Relaxed structures from a DFT study of O on N's site next to Sc on Al's site in AlN (P63mc)

They can include metastable forms, forms that only their symmetry keeps from distorting, and reference structures, such as a clean host or a free molecule. Many lattices were held, and may come from another functional. Learned potentials proposed many of the starting structures, and made any amorphous part.

A supercell with the defect (35 Al, 35 N, 1 O and 1 Sc atoms, charge -1), relaxed in r2SCAN:
72
Lattice="-7.7678 -2.6908 -4.9789 7.7678 2.6908 -4.9789 4.6607 -8.0725 4.9789" pbc="T T T"
N 1.55 -1.031 -8.114
N -1.545 -0.877 -8.036
Al -0.007 -1.821 -7.465
N -1.538 -4.461 -5.553
N 4.648 -4.473 -5.628
N -3.095 -1.828 -5.575
N 0.003 -1.796 -5.566
N 3.111 -1.798 -5.554
N 1.552 -4.48 -5.54
N 4.675 0.902 -5.549
Al 1.581 -6.285 -4.982
Al 4.713 -6.315 -5.038
Al -3.113 -3.6 -4.968
Al 0.009 -3.578 -4.957
Al 3.124 -3.602 -4.98
Al 1.556 -0.888 -4.976
Al 4.658 -0.892 -4.971
Al 6.231 1.829 -4.973
Al -1.568 -0.944 -4.932
N -1.534 -6.26 -3.05
N 1.555 -6.275 -3.073
N -3.107 -3.592 -3.063
N 0.002 -3.597 -3.059
N 3.104 -3.584 -3.073
N -1.528 -0.931 -3.054
N 1.552 -0.927 -3.084
N 4.661 -0.9 -3.073
N 7.746 -0.919 -3.066
N -4.681 -6.278 -3.044
N 6.186 -3.608 -3.045
Sc 6.102 -7.107 -2.683
Al -3.109 -7.184 -2.535
Al -0.005 -7.165 -2.479
Al -4.66 -4.497 -2.469
Al -1.554 -4.485 -2.457
Al 1.557 -4.487 -2.473
Al 7.783 -4.464 -2.469
Al -3.087 -1.79 -2.47
Al 0.009 -1.805 -2.474
Al 3.101 -1.786 -2.486
Al 6.206 -1.799 -2.468
Al 9.314 -1.779 -2.456
Al 4.663 0.891 -2.482
Al 3.009 -7.197 -2.359
Al 4.62 -4.389 -2.349
O 4.396 -6.127 -2.062
N -1.474 -9.908 -0.697
N 10.857 -4.491 -0.659
N -0.028 -7.157 -0.59
N -1.56 -4.495 -0.561
N 1.553 -4.484 -0.574
N 7.77 -4.471 -0.574
N -0.01 -1.809 -0.585
N 3.108 -1.794 -0.598
N 2.972 -7.257 -0.45
N 6.233 -7.179 -0.489
N 4.665 -4.333 -0.447
Al 4.613 -6.251 -0.129
Al 0.025 -8.96 -0.046
Al -1.594 -6.311 0.015
Al 7.769 -6.275 0.007
Al -0.008 -3.594 0.016
Al 1.551 -0.908 -0.042
Al 1.501 -6.275 0.054
Al 3.082 -3.552 0.058
Al 6.242 -3.547 0.051
N 0.125 -8.894 1.844
N 4.654 -6.275 1.852
N 7.8 -6.256 1.902
N 1.534 -6.236 1.93
Al 3.108 -7.174 2.433
Al 6.219 -7.176 2.397

A supercell with the defect (35 Al, 35 N, 1 O and 1 Sc atoms, charge -1), relaxed in HSE06:
72
Lattice="-7.7678 -2.6908 -4.9789 7.7678 2.6908 -4.9789 4.6607 -8.0725 4.9789" pbc="T T T"
N 1.551 -1.024 -8.11
N -1.545 -0.876 -8.035
Al -0.006 -1.821 -7.467
N -1.538 -4.46 -5.553
N 4.648 -4.473 -5.629
N -3.097 -1.827 -5.574
N 0.002 -1.796 -5.567
N 3.111 -1.798 -5.554
N 1.551 -4.479 -5.54
N 4.676 0.902 -5.549
Al 1.582 -6.285 -4.983
Al 4.716 -6.316 -5.035
Al -3.114 -3.6 -4.968
Al 0.009 -3.578 -4.958
Al 3.124 -3.602 -4.982
Al 1.556 -0.89 -4.976
Al 4.659 -0.892 -4.971
Al 6.232 1.83 -4.973
Al -1.569 -0.943 -4.933
N -1.534 -6.26 -3.051
N 1.555 -6.275 -3.073
N -3.107 -3.592 -3.062
N 0.002 -3.597 -3.058
N 3.104 -3.584 -3.074
N -1.528 -0.93 -3.054
N 1.552 -0.928 -3.085
N 4.661 -0.9 -3.072
N 7.746 -0.919 -3.066
N -4.681 -6.278 -3.045
N 6.186 -3.607 -3.045
Sc 6.1 -7.105 -2.669
Al -3.11 -7.185 -2.535
Al -0.006 -7.165 -2.479
Al -4.66 -4.497 -2.47
Al -1.555 -4.485 -2.457
Al 1.557 -4.486 -2.474
Al 7.784 -4.464 -2.471
Al -3.086 -1.789 -2.47
Al 0.009 -1.805 -2.474
Al 3.1 -1.785 -2.486
Al 6.206 -1.799 -2.469
Al 9.314 -1.779 -2.456
Al 4.662 0.892 -2.481
Al 3.007 -7.197 -2.359
Al 4.619 -4.389 -2.349
O 4.4 -6.13 -2.063
N -1.474 -9.909 -0.705
N 10.858 -4.491 -0.66
N -0.029 -7.157 -0.59
N -1.56 -4.495 -0.56
N 1.553 -4.484 -0.574
N 7.77 -4.471 -0.575
N -0.01 -1.809 -0.584
N 3.107 -1.794 -0.597
N 2.973 -7.256 -0.451
N 6.234 -7.18 -0.488
N 4.665 -4.334 -0.448
Al 4.613 -6.251 -0.125
Al 0.022 -8.961 -0.045
Al -1.595 -6.313 0.014
Al 7.771 -6.274 0.007
Al -0.008 -3.594 0.015
Al 6.242 -3.547 0.05
Al 1.55 -0.905 -0.042
Al 1.501 -6.275 0.053
Al 3.082 -3.552 0.057
N 0.12 -8.898 1.848
N 4.653 -6.275 1.851
N 7.801 -6.255 1.901
N 1.535 -6.236 1.93
Al 3.108 -7.174 2.433
Al 6.22 -7.176 2.393

A supercell with the defect (35 Al, 35 N, 1 O and 1 Sc atoms, charge -1), relaxed in PBEsol:
72
Lattice="-7.7678 -2.6908 -4.9789 7.7678 2.6908 -4.9789 4.6607 -8.0725 4.9789" pbc="T T T"
N 1.551 -1.023 -8.108
N -1.548 -0.881 -8.037
Al -0.008 -1.819 -7.465
N -1.539 -4.46 -5.553
N 4.647 -4.474 -5.63
N -3.099 -1.828 -5.573
N 0.002 -1.795 -5.566
N 3.112 -1.799 -5.552
N 1.55 -4.479 -5.538
N 4.677 0.902 -5.547
Al 1.582 -6.285 -4.983
Al 4.707 -6.31 -5.022
Al -3.115 -3.601 -4.967
Al 0.008 -3.577 -4.957
Al 3.124 -3.602 -4.981
Al 1.556 -0.889 -4.979
Al 4.659 -0.892 -4.97
Al 6.233 1.83 -4.973
Al -1.57 -0.945 -4.933
N 1.555 -6.275 -3.075
N -3.107 -3.592 -3.061
N 0.001 -3.597 -3.057
N 3.104 -3.583 -3.075
N -1.528 -0.931 -3.053
N 1.551 -0.925 -3.084
N 4.66 -0.901 -3.071
N 7.746 -0.918 -3.066
N -4.682 -6.277 -3.044
N -1.534 -6.261 -3.05
N 6.188 -3.605 -3.047
Sc 6.114 -7.112 -2.67
Al -3.11 -7.185 -2.538
Al -0.004 -7.165 -2.479
Al -4.658 -4.496 -2.467
Al -1.554 -4.486 -2.456
Al 1.557 -4.487 -2.475
Al 7.782 -4.463 -2.47
Al -3.086 -1.791 -2.467
Al 0.009 -1.805 -2.473
Al 3.099 -1.785 -2.486
Al 6.206 -1.798 -2.468
Al 9.313 -1.777 -2.455
Al 4.66 0.89 -2.482
Al 3.012 -7.201 -2.367
Al 4.624 -4.391 -2.358
O 4.412 -6.136 -2.064
N -1.482 -9.902 -0.693
N 10.859 -4.49 -0.66
N -0.028 -7.156 -0.59
N -1.56 -4.496 -0.559
N 1.553 -4.484 -0.576
N 7.77 -4.471 -0.574
N -0.01 -1.809 -0.583
N 3.104 -1.792 -0.596
N 2.975 -7.255 -0.452
N 6.235 -7.179 -0.501
N 4.664 -4.336 -0.45
Al 4.614 -6.252 -0.125
Al 0.02 -8.959 -0.044
Al -1.595 -6.313 0.014
Al 7.771 -6.274 0.004
Al -0.008 -3.594 0.016
Al 6.243 -3.547 0.049
Al 1.548 -0.902 -0.039
Al 1.501 -6.273 0.052
Al 3.079 -3.551 0.056
N 0.119 -8.899 1.849
N 4.654 -6.276 1.847
N 7.797 -6.256 1.902
N 1.535 -6.235 1.931
Al 3.107 -7.174 2.43
Al 6.217 -7.175 2.398

A supercell with the defect (35 Al, 35 N, 1 O and 1 Sc atoms, charge -1), relaxed in RPBE:
72
Lattice="-7.7678 -2.6908 -4.9789 7.7678 2.6908 -4.9789 4.6607 -8.0725 4.9789" pbc="T T T"
N 1.552 -1.029 -8.11
N -1.546 -0.881 -8.037
Al -0.008 -1.821 -7.466
N -1.538 -4.46 -5.552
N 4.646 -4.477 -5.625
N -3.098 -1.829 -5.573
N 0.002 -1.795 -5.567
N 3.112 -1.798 -5.552
N 1.55 -4.478 -5.537
N 4.678 0.902 -5.546
Al 1.582 -6.284 -4.984
Al 4.712 -6.314 -5.017
Al -3.115 -3.601 -4.967
Al 0.008 -3.577 -4.956
Al 3.123 -3.602 -4.981
Al 1.556 -0.888 -4.979
Al 4.659 -0.892 -4.97
Al 6.234 1.831 -4.973
Al -1.568 -0.946 -4.932
N 1.553 -6.275 -3.076
N -3.107 -3.592 -3.061
N 0.001 -3.598 -3.057
N 3.102 -3.581 -3.076
N -1.527 -0.93 -3.051
N 1.551 -0.926 -3.084
N 4.661 -0.901 -3.072
N 7.746 -0.919 -3.066
N -4.681 -6.278 -3.042
N -1.535 -6.261 -3.048
N 6.189 -3.606 -3.046
Sc 6.11 -7.11 -2.68
Al -3.109 -7.187 -2.535
Al -0.005 -7.165 -2.479
Al -4.657 -4.497 -2.467
Al -1.555 -4.486 -2.455
Al 1.558 -4.487 -2.475
Al 7.784 -4.463 -2.47
Al -3.085 -1.791 -2.467
Al 0.01 -1.806 -2.473
Al 3.099 -1.784 -2.487
Al 6.206 -1.799 -2.468
Al 9.313 -1.777 -2.454
Al 4.66 0.89 -2.482
Al 3.006 -7.203 -2.367
Al 4.622 -4.384 -2.357
O 4.399 -6.129 -2.077
N -1.478 -9.904 -0.697
N 10.86 -4.488 -0.657
N -0.028 -7.156 -0.59
N -1.56 -4.498 -0.558
N 1.554 -4.484 -0.575
N 7.77 -4.471 -0.574
N -0.011 -1.81 -0.583
N 3.105 -1.793 -0.597
N 2.974 -7.257 -0.45
N 6.233 -7.178 -0.496
N 4.665 -4.334 -0.448
Al 4.613 -6.251 -0.123
Al 0.022 -8.959 -0.046
Al -1.596 -6.315 0.015
Al 7.771 -6.274 0.004
Al -0.008 -3.596 0.015
Al 1.547 -0.904 -0.041
Al 1.501 -6.273 0.053
Al 3.079 -3.551 0.058
Al 6.244 -3.546 0.05
N 0.126 -8.896 1.847
N 4.654 -6.275 1.848
N 7.799 -6.255 1.902
N 1.536 -6.234 1.932
Al 3.108 -7.174 2.432
Al 6.217 -7.174 2.395
